Calculated properties

Formula & System & Functional & Ground-state q_Bader(Ir) [e] & QTAIM charge of Ir in the presence of the core hole, including the hole's charge [e] \\
\hline
bare Ir(111) & surface Ir atom (bonded to 9 Ir, and to F of the adsorbate; 0.1 Å above the adsorbate-free surface's top heavy atom) beside adsorbed atomic F, coverage 0.98 per nm² & r2SCAN on r2SCAN+rVV10 geometries & 0.32 & 0.13 \\